When Hf(OiPr)4 adsorbed on bare TiN(100) (molecularly adsorbed at 0.56 per nm²) is calculated with r2SCAN+rVV10, the min. d(O–Ti), adsorbate O to surface Ti is 2.16 Å, the min. d(Hf–N), adsorbate Hf to surface N is 1.98 Å, the largest Δd(Hf-O) on adsorption is 0.157 Å and the largest Δd(C-O) on adsorption is 0.016 Å.